Within r²SCAN+rVV10, Bi<sub>2</sub>ScSbS<sub>3</sub>Te<sub>3</sub> [Cm] (remark: doubtful: it includes the strain energy of another functional's geometry) is found to have an energy of mixing from Bi2Sb2S3Te3 and Bi2Sc2S3Te3 in the Cm structure of -20.71 meV/atom.